Calculated properties

## As vacancy in the interface region of Al2O3 on As-terminated In0.5Ga0.5As(001), 1.1 Å into the In0.5Ga0.5As from interface 1, the upper As-terminated (001) face of In0.5Ga0.5As against Al2O3, at a site bonded to 1 Al + 1 Ga + 1 In
HSE results
remark: one site in one model; one charge is only metastable; a charge may be bound only by the small cell; this method missed its lab check
Fermi level position above the In0.5Ga0.5As VBM where the stable charge state changes between 0 and -1: 1.06 eV
CTL (0/-1) depth below the In0.5Ga0.5As CBM: -0.54 eV
0/-1 trap level above the valence band edge of amorphous Al2O3: 5.13 eV
trap level (0/-1) below EC of a-Al2O3: 0.31 eV